Calculated properties

Mo(CO)₆ adsorbed on an α-cristobalite SiO₂(101) slab carrying 4.9 Si-CH₃ per nm² (coverage 0.61 × 10¹⁴ cm⁻², molecular state) was studied in CCSD(T)-corrected RPA+rSE//r2SCAN+rVV10 (remark: not checked against measurements), where its E_slab+ads − E_slab − E_ads,free equals -0.37 eV.
Within rev-vdW-DF2, SiCl4 adsorbed on Si-terminated NbSi2(10-12) precovered with 13.7 Si per nm² (1.53 nm² cell) (remark: this method missed its lab check on clean surfaces; the layer has a lower arrangement that the search missed) is found to have a chemisorption or physisorption energy (negative if bound) of -0.46 eV and a shift in adsorption energy vs. the clean surface (positive if weaker) of -0.06 eV.
Within r2SCAN+rVV10, the SF₆ + bare rutile SnO₂(110) system (coverage 0.78 × 10¹⁴ cm⁻², molecular state) (remark: not checked against measurements; depends on the slab's thickness) is found to have an E_slab+ads − E_slab − E_ads,free of -0.53 eV.
adsorbed Co(CO)₃(NO) on Si(111):H with every surface Si site bearing one H (coverage 0.87 × 10¹⁴ cm⁻², molecular state) was studied in rev-vdW-DF2//r2SCAN+rVV10 (remark: not checked against measurements), where its E_slab+ads − E_slab − E_ads,free equals -0.27 eV.
Within RPBE//rev-vdW-DF2, Mo(acac)3* on Mo(110) with 24.0 B* per nm² (1.75 nm² cell, acac: acetylacetonate) (remark: the same calculation in rev-vdW-DF2 missed its lab check on clean surfaces; the search may have missed a lower arrangement of the layer) is found to have a chemisorption or physisorption energy (negative if bound) of 0.49 eV.
O3 adsorbed on Rh(211) precovered with 7.5 O per nm² (1.07 nm² cell) was studied in rev-vdW-DF2 (remark: this method missed its lab check on clean surfaces; a stray imaginary mode, so a lower structure may lie near; an adsorbed state may be short-lived; it may split as it lands), where its chemisorption or physisorption energy (negative if bound) equals -2.01 eV and its shift in adsorption energy vs. the clean surface (positive if weaker) equals 1.04 eV.
CH2CO adsorbed on Al/Ru-terminated RuAl(110) was studied in optB88-vdW//rev-vdW-DF2 (remark: the same calculation in rev-vdW-DF2 missed its lab check; some starts fell apart, so it may be short-lived), where its chemisorption or physisorption energy (negative if bound) equals -2.06 eV and its formation energy taking CH₄(g), H₂O(g) and H₂(g) as reference states equals 1.72 eV.
Within optB88-vdW//rev-vdW-DF2, extra Br atom on Al₃Sc(111) (Al/Sc termination) at a pre-existing Br coverage of 8.6 nm⁻² (slab area 1.16 × 10⁻¹⁴ cm² per cell) (remark: the same calculation in rev-vdW-DF2 missed its lab check on clean surfaces) is found to have a chemisorption or physisorption energy (negative if bound) of -2.12 eV and a shift in adsorption energy vs. the clean surface (positive if weaker) of 1.44 eV.
Cp2Ru on the clean InAs(110) surface (coverage 0.64 × 10¹⁴ cm⁻², molecular state) was studied in rev-vdW-DF2//r2SCAN+rVV10 (remark: the same calculation in r2SCAN+rVV10 missed its lab check), where its E_slab+ads − E_slab − E_ads,free equals -0.60 eV.
Within ωB97M-V//r2SCAN+rVV10, OH on AlN(101̄0) capped by one F per surface Al and one H per surface N (coverage 1.08 × 10¹⁴ cm⁻², molecular state) (remark: not checked against measurements; a bond of the surface opens) is found to have an E_slab+ads − E_slab − E_ads,free of -0.68 eV.
MeOH adsorbed on a free monolayer of MoSe2 (coverage 0.66 × 10¹⁴ cm⁻², molecular state) was studied in RPBE-D3//r2SCAN+rVV10 (remark: not checked against measurements), where its E_slab+ads − E_slab − E_ads,free equals -0.23 eV.
ZrCp(NMe2)3 adsorbed on GaN(0001), with NH2 on three in four of the top Ga atoms and NH3 on the rest (coverage 0.95 × 10¹⁴ cm⁻², molecular state) was studied in r2SCAN+rVV10 (remark: not checked against measurements; the slab has an unscreened polarization field), where its E_slab+ads − E_slab − E_ads,free equals -0.80 eV.
Within optB88-vdW//rev-vdW-DF2, Ru(EtCp)(dmpd) adsorbed on Ru(10-15) precovered with 1.2 (EtCp) per nm² (1.69 nm² cell, dmpd: 2,4-dimethylpentadienyl) (remark: the same calculation in rev-vdW-DF2 missed its lab check on clean surfaces) is found to have a chemisorption or physisorption energy (negative if bound) of -3.87 eV and a shift in adsorption energy vs. the clean surface (positive if weaker) of 0.30 eV.
adsorbed I on I-precovered (6.3 nm⁻²) Si-terminated PtSi(011) (cell axes ordered b < a < c) (slab area 1.58 × 10⁻¹⁴ cm² per cell) was studied in optB88-vdW//rev-vdW-DF2 (remark: the same calculation in rev-vdW-DF2 missed its lab check on clean surfaces; the surface itself rearranges), where its chemisorption or physisorption energy (negative if bound) equals -1.40 eV and its shift in adsorption energy vs. the clean surface (positive if weaker) equals 1.33 eV.
Within r2SCAN+rVV10//rev-vdW-DF2, SiBr4 adsorbed on Si-terminated Mo3Si(110) precovered with 11.8 Si per nm² (1.35 nm² cell) (remark: the same calculation in rev-vdW-DF2 missed its lab check on clean surfaces) is found to have a chemisorption or physisorption energy (negative if bound) of -0.58 eV.
Within r2SCAN+rVV10, MoCl₅ adsorbed at the hydroxylated (111) facet of bixbyite-structured In₂O₃ bearing 3.4 bridging OH groups per nm² (coverage 0.56 × 10¹⁴ cm⁻², molecular state) (remark: not checked against measurements; partly dissociated, with a bond stretched by over 18%; at best metastable, as a reacted form is lower in r2SCAN+rVV10; a bond of the surface opens) is found to have an E_slab+ads − E_slab − E_ads,free of -3.70 eV.